Calculated properties

Within r²SCAN, an H atom (neighbours Zn at 1.67 Å (which has 3 O), Zn at 1.76 Å (3 O); nearest O at 2.72 and 2.75 Å) at interstitial H (charge -1; as H on metal; nearest metals Zn at 1.7 Å, Zn at 1.8 Å, Zn at 2.7 Å, Zn at 3.0 Å and Zn at 3.3 Å) in amorphous ternary oxide containing gallium and zinc in a mole ratio of 1 to 2 (remark: such values missed their lab check, which had only other elements; a learned potential made the glass; usually not the lowest form at this charge; includes a lasting rearrangement of the glass) is found to have a C_Q (e²qQ/h) of ²H of 0.071 MHz and an asymmetry η_Q of the quadrupole coupling tensor of 0.09.
the reaction TiBr4* + H* → TiBr3* + HBr* on Si-terminated C54-TiSi2(111) precovered with 17.6 H per nm² (1.36 nm² cell) was studied in rev-vdW-DF2 (remark: this method missed its lab check on clean surfaces' barriers; the surface itself rearranges; an adsorbed state may be short-lived; the layer has a lower arrangement that the search missed; the barrier may be too high, as the path starts above the reactants' lowest state; the layer rearranges into a higher form than its reference, and a lower one may exist; the search may have missed a lower arrangement of the layer; may include a further rebuilding of the surface; the path's real top is probably higher; only an estimate, as no saddle converged), where its reaction barrier referenced to the separately adsorbed reactants equals 2.22 eV.
Within optB88-vdW//rev-vdW-DF2, the reaction Ru(Cp)* → Ru(cyclo[CCHCHCHCH])* + H* on Ru(0001) precovered with 3.9 O per nm² (1.02 nm² cell) (remark: the same calculation in rev-vdW-DF2 missed its lab check on clean surfaces' barriers; an adsorbate's ring lies on the surface, and has nearly left its metal) is found to have an E_a,rev (from separately adsorbed products) of 0.35 eV.
Within r2SCAN on r2SCAN+rVV10 geometries, a surface O atom (bonded to H and Si, and to Ni of the adsorbate; donating an H bond to O; 0.3 Å below the adsorbate-free surface's top heavy atom) beside the adsorbed product of the step O-Ni(C5H5)* + HCOOH → O-Ni(O2CH)* + CpH (earlier: NiCp2 binds at O-H and loses Cp as CpH) on α-cristobalite SiO2(101) surface with 4.9 single silanol groups per nm² (coverage 0.61 per nm²) (remark: the product may have lower forms) is found to have a Q_Bader of O (ground state) of -1.45 e and a final-state Bader charge of O, including the core-hole charge of -0.90 e.
Within BEEF-vdW on rescaled rev-vdW-DF2 geometries, F out-diffusion at the Al/Co-terminated CoAl(110) surface (the most weakly bound atom of an adsorbed layer of 4.4 F atoms/nm² (3 per cell), with the others left on the surface, from its most stable site up to 2.15 Å deep to that on the surface) (remark: not checked against measurements) is found to have a zero-point-exclusive overall barrier height of 0.03 eV.
Within optB88-vdW//rev-vdW-DF2, the reaction CH3CH(CH3)OH* → CH3CH(CH3)O* + H* on Ir(111) precovered with 1.9 hfac per nm² (1.61 nm² cell, hfac: hexafluoroacetylacetonate) (remark: the same calculation in rev-vdW-DF2 missed its lab check on clean surfaces' barriers; any barrier to entering the layer is left out) is found to have a TS energy vs. gas-phase reactant of -0.27 eV.
Within PBEsol ΔSCF on r2SCAN geometries, an O atom (bonded to 1 Ti at 1.98 Å and 2 Hf at 2.12 Å; 2.4 Å from the defect's centre; 1.9 Å into the monoclinic HfO2(010) from the electrode's outer plane) at an O vacancy (4.1 Å into the monoclinic HfO2(010) from the electrode's outer plane) in a stack of TiN(001)/m-HfO2(010)/TiN(001) (+7.5 O/nm²) (remark: atoms' shifts narrowly missed their lab check; one small model of the interface; includes a wider rearrangement of the stack; atoms move off their sites; the defect has rebonded away from its first site; a lower structure may be missing; the shift's zero is unsure by a few tenths of an eV) is found to have an O 1s binding energy minus its mean over atoms 3 to 5.5 Å from the metal in monoclinic HfO2(010) without the defect of -0.20 eV, an initial-state contribution to the O 1s core-level shift relative to the average line 3 to 5.5 Å from the metal in defect-free monoclinic HfO2(010) of 0.27 eV and a core-hole screening contribution to the O 1s BE shift, referenced to the average over sites 3–5.5 Å from the metal in defect-free m-HfO2(010) of -0.47 eV.
Within BEEF-vdW on rev-vdW-DF2 geometries, an ordered monolayer of C6H6O (R-OH → RO* + ½ H2, R = phenyl) on clean Ta(110) single-crystal surface (3.72 molecules per nm², 2 per cell) (remark: not checked against measurements; a ring has leant over, and binds through its carbons) is found to have a reaction energy per molecule relative to the uncoated surface and gas-phase molecules (negative = favorable) of -2.16 eV.
Silicon atoms randomly occupying iron lattice sites in FeSi2 (iron disilicide) (space group P4/mmm, No. 123) (6.2 per 100 lattice sites, or 19% of the Fe sites, begun with parallel moments) was studied in PBEsol (remark: a cell changed shape, which a film might not allow), where its density equals 4.56 g/cc and its ΔV/V_0 vs. the defect-free crystal with equal site count (uncertainty ≥ 0.5 percentage points) equals 6.1 %.
Within HSE06, a carbon dangling bond (C on a top-layer Si site, with three C neighbors) near the interface between SiO2 and the polar faces of 4H-SiC (model 4) (0.9 Å into the 4H-SiC from interface 1, the Si face, (0001), of 4H-SiC against SiO2, total charge -1, reaction: C-H → bare C + H in a nearby bond) (remark: one path at one site in one model; the bonds that change differ from those named; the products have a lower arrangement; this method missed its lab check) is found to have a barrier height for the reverse reaction of 1.29 eV.
Within r2SCAN+rVV10, the reaction S-S + CH3OH → S-OCH3 + H-S of one molecule with one S-S bond in vitreous GeS2 (at one 2.06 Å bond picked for a low product, with the attacked S bonded to 1 S and 1 Ge, and the leaving S to 1 S and 1 Ge at an angle of 95° to the bond, before the molecule comes) (remark: a learned potential made the glass) is found to have a Bader charge on S at the site of attack of -0.32 e and a leaving S Bader charge of -0.32 e.
The etch step (*Ge)Si(OH)3 + H(g) → *Ge• + SiH(OH)3(g) (H• breaking the last Si-Ge back bond, from the Si side) on Ge(111) with one H on each top Ge atom (1.25 nm² cell) was studied in RPBE//r2SCAN+rVV10 (remark: r2SCAN+rVV10 missed its lab check on barriers; no saddle was found; semilocal DFT tends to lower or remove radicals' barriers), where its effective activation energy E_a,eff (largest uphill climb from any state to a later one, desorption included) equals 0.00 eV.